DFT results

Q: What does r2SCAN give for face-centered cubic Mg (311) (8.1 Å thick film)?
A: The work function is 3.69 eV.
In experiments on Mg (P63/mmc), the work function is 3.7 eV (photoelectric).

Task: estimate the PBE result for HfTiSi4 (001) (#13) (9.1 Å thick film).
Answer: specific surface energy 1.74 J/m^2